Within PET-OMat-S (machine-learned potential), Li2SrNb2O7 (space group No. 139) ((001)-plane biaxial strain: -2%) is found to have an energy relative to the unstrained cell of 10.07 meV/atom and a mean in-plane stress, positive in tension of -6.608 GPa. Within DFT (PBEsol), La2NCl3 (space group No. 72) ((001)-plane biaxial strain: +1%) is found to have an energy relative to the unstrained cell of 1.228 meV/atom and a mean in-plane stress, positive in tension of 0.916 GPa. Within PET-MAD-S 1.6 (machine-learned potential), Zr2NiZnGe2 (space group No. 71) ((010)-plane biaxial strain: -2.4%) is found to have an energy relative to the unstrained cell of 15.40 meV/atom and a mean in-plane stress, positive in tension of -6.476 GPa. MgZnSiO4 (space group No. 74) (+1.2% [010] uniaxial strain) was studied in DFT (r2SCAN), where its energy relative to the unstrained cell equals 1.065 meV/atom and its uniaxial stress, positive in tension equals 3.076 GPa. Within PBE+D3(BJ), TiMoS4 (space group P-6m2) (+1.5% shear strain between [11-20] and [1-100]) is found to have an energy relative to the unstrained cell of 0.764 meV/atom and a shear stress of 0.960 GPa. Within DFT (LDA), Si3C2Ge (space group No. 119) (under biaxial strain of -4.5% in the (001) plane, other dimensions fixed) (remark: doubtful) is found to have an energy relative to the unstrained cell of 63.79 meV/atom. Within PET-OMat-S (machine-learned potential), BaCaRe2H18 (space group No. 164) (+1.2% [0001] uniaxial strain) is found to have an energy relative to the unstrained cell of 0.236 meV/atom and a uniaxial stress, positive in tension of 0.711 GPa. Na2CuP (space group No. 63) (+2.4% strain along [100], no Poisson relaxation) was studied in PET-MAD-S 1.6 (machine-learned potential), where its energy relative to the unstrained cell equals 2.649 meV/atom and its uniaxial stress, positive in tension equals 1.747 GPa. Within MACE-MPA-0+D3(BJ) (machine-learned potential), In2Ga3AlN6 (space group No. 8) (under biaxial strain of +2.4% in the (100) plane, other dimensions fixed) is found to have an energy relative to the unstrained cell of 14.78 meV/atom and a mean in-plane stress, positive in tension of 7.394 GPa. Within DFT (PBEsol), In3GaSe4 (space group No. 97) ((110)-plane biaxial strain: -1.2%) is found to have an energy relative to the unstrained cell of 1.756 meV/atom and a mean in-plane stress, positive in tension of -0.899 GPa. Cd2Zn2PbGeO8 (space group No. 25) (under +4.5% shear between [100] and [010]) was studied in DFT (PBE), where its energy relative to the unstrained cell equals 2.648 meV/atom and its shear stress equals 1.433 GPa. 4H-Ge (under biaxial strain of +2.25% in the (10-10) plane, other dimensions fixed) was studied in GFN1-xTB (tight binding), where its energy relative to the unstrained cell equals 11.55 meV/atom and its mean in-plane stress, positive in tension equals 3.197 GPa. Cs2SnI6 (space group Fm-3m) (+2% uniaxial strain along [001], other dimensions held) was studied in PET-OMAD-S (machine-learned potential), where its energy relative to the unstrained cell equals 0.744 meV/atom and its uniaxial stress, positive in tension equals 0.277 GPa. Within DFT (PBE), W3GeSi5 (space group No. 44) (under +1.5% shear between [100] and [001]) is found to have an energy relative to the unstrained cell of 1.877 meV/atom and a shear stress of 2.858 GPa. Hf3TiN4 (space group Cmmm) (+2% biaxial strain in the (100) plane, other dimensions held) was studied in MACE-MPA-0 (machine-learned potential), where its energy relative to the unstrained cell equals 16.79 meV/atom and its mean in-plane stress, positive in tension equals 11.43 GPa. Ni6InAs (space group No. 123) ((001)-plane biaxial strain: -1.5%) was studied in MACE-MPA-0 (machine-learned potential), where its energy relative to the unstrained cell equals 3.815 meV/atom and its mean in-plane stress, positive in tension equals -3.377 GPa.